Computed values

Crystal & Functional & Remark & Energy of formation from Zr(s), CH$_4$(g), HCl(g) and H$_2$(g) [eV] \\
\hline
ZrCpCl adsorbed on Si-terminated ZrSi2(021) (axes c < a < b) & optB88-vdW//rev-vdW-DF2 & the same calculation in rev-vdW-DF2 missed its lab check & 1.16 \\